r²SCAN+rVV10 run on Sc2 Te1(301) slab [Pnma] finished: surface formation energy = 1.11 J/m2
HSE06 with spin-orbit coupling where it matters, over all directions run on 2H-WS2 finished: effective mass of electrons = 0.55 m₀
PBEsol run on Mg3 Ni1 Rh2 [Cmmm] finished: formation energy per atom = -0.31 eV per atom
r2SCAN run on CaAl2Ge2 [P-3m1] finished: modulus of elasticity in shear = 48 GPa, Young's modulus = 115 GPa
r2SCAN run on low-temperature monoclinic BiPO4(010) slab finished: surface formation energy = 0.50 J/m2
HSE06 run on Cr1 F4 Sr1 [I4/mcm] (remark: without scattering by spins) finished: κ_lat (a axis, 300 K, HSE06 BTE) = 3.46 W/m-K, lattice thermal conductivity along the b axis at 300 K from the Boltzmann transport equation with HSE06 = 3.46 W/m-K, HSE06 κ_ph(300 K) along the crystallographic c axis from the Peierls–Boltzmann equation = 3.91 W/m-K, average lattice thermal conductivity without isotope scattering at 300 K from the Boltzmann transport equation using HSE06 = 3.61 W/m-K, HSE06 BTE lattice thermal conductivity κ_L in the best-conducting direction at 300 K = 3.91 W/m-K
DD-r²SCANH with spin-orbit coupling run on La1 O4 Y1 [Cm] finished: excess of the smallest direct bandgap over the fundamental bandgap at the DD-r2SCANH level = 0.04 eV
r²SCAN+rVV10 run on GaGe2Bi [I-42d] finished: modulus of elasticity in shear = 31 GPa, Young's modulus = 79 GPa